Simulation summary

bare anatase TiO2(101)
functional: r²SCAN on r²SCAN+rVV10 geometries
electronic dielectric constant (in the middle of a thin slab, along its normal): 5.3

α-quartz SiO2(0001) with 9.7 F per nm²
functional: r²SCAN on r²SCAN+rVV10 geometries
electronic dielectric constant (in the middle of a thin slab, along its normal): 2.4